DFT results

compound & symmetry & system & functional & remark & result \\
\hline
Zn₅CdS₃Se₃ & #8 & Al(Zn) center (site 3 of 5), 1 in 15 & optPBE-vdW & doubtful: it includes the strain energy of another functional's geometry & energy of substitution 0.58 eV \\
Ni₃IrSe₈ & - & V(Ni) (q = 0) center in a sheet, 36-atom cell & r2SCAN & - & work function Φ 5.29 eV \\
Sn₂CdO₂Br₂ & #12 & 2D sheet, 3 layers & HSE12s & - & calculated VBM–CBM gap 2.85 eV \\
NaGdS₂ (sodium gadolinium sulfide) & #166 & V(Na) (q = 0) center, 28-atom cell, from the pure elements & PBEsol & - & formation energy 3.43 eV \\
Al₃NiCo₂ & #123 & - & r2SCAN & - & unit-cell edge length a 2.829 Å; lattice parameter c 8.565 Å \\
Al₄Mn₃YO₁₂ & #204 & - & HSE06 & not the ground state & calculated VBM–CBM gap 4.42 eV \\
AlInBP₃ & #156 & (11-20) slab, 9.3 Å film & HSE06 & - & average nearest-neighbor distance 2.186 Å; slab thickness between the outermost nuclei 8.682 Å; shortest interatomic distance 1.910 Å \\
InZn₂Au₂ & #139 & - & PET-OMat-S (machine-learned potential) & - & elastic stiffness constant C11 62.48 GPa; elastic stiffness constant C12 67.08 GPa; elastic stiffness constant C13 61.71 GPa; elastic stiffness constant C33 151.0 GPa; elastic stiffness constant C44 6.21 GPa \\
ZnWO4 & P21/c & (010) surface, 11.7 Å film & r2SCAN & - & surface formation energy 0.40 J m⁻² \\
Mg₂OS & #59 & Mgᵢ (q = 0) center, 32-atom cell, from the pure elements & LDA & doubtful: it includes the strain energy of another functional's geometry & formation energy 5.32 eV \\
CrCdF₆ & #148 & - & r2SCAN & - & largest local spin magnetic moment μ_spin 1.726 Bohr magnetons \\
GaNbO₄ (gallium niobate) & #109 & (110) slab, 7.0 Å film & HSEsol & - & calculated minimum direct energy gap 4.549 eV \\
VMo2CrN4 & P3m1 & (11-20) surface, 5.5 Å film & r2SCAN+rVV10 & - & surface formation energy 3.08 J m⁻² \\
Pd₃Pt₄Ru & #139 & (100) slab, 5.8 Å film & r2SCAN & - & surface formation energy 2.12 J m⁻² \\
SrHOBr & #186 & (11-20) slab, 6.2 Å film & r2SCAN+D3(BJ) & - & conduction band minimum below the vacuum level 1.39 eV \\
Ru₅Ta & #15 & V(Ta) (q = 0) center, 36-atom cell, Ru-rich & HSE06 & doubtful: it includes the strain energy of another functional's geometry & formation energy 3.52 eV \\
Cu₂CaSr₂ & #127 & V(Ca) (q = 0) center, 30-atom cell & PBEsol & - & mean density of states in a window of roughly ±0.4 eV centred on EF 0.634 states/eV per atom \\
MnNiCu2 & I4/mmm & (100) surface, 3.5 Å film & HSE06 & - & calculated VBM–CBM gap 0.00 eV \\
ZnCd₃S₃Te & #6 & - & HLE17 & - & reciprocal of the direction-averaged inverse hole effective mass 0.439 m0 \\
LiYF₄ (YLF) & #88 & (001) slab, 8.0 Å film & HSE06 & - & average nearest-neighbor distance 1.965 Å; slab thickness between the outermost nuclei 7.199 Å; shortest interatomic distance 1.886 Å \\
Pd₉Zr₂Ca & #123 & Mo(Zr) center, 1 in 4 & r2SCAN & - & energy of substitution 3.44 eV \\
TaIr & Pmma & (001) surface, 14.4 Å film & vdW-DF-cx & doubtful: it includes the strain energy of another functional's geometry & surface formation energy 3.12 J m⁻² \\
ZnCd₄Se₅ & #82 & - & r2SCAN & - & heat of formation -0.77 eV/atom \\
Sc₄SbTe₄ & #12 & - & LDA & - & mean density of states in a window of roughly ±0.4 eV centred on EF 0.371 states/eV per atom \\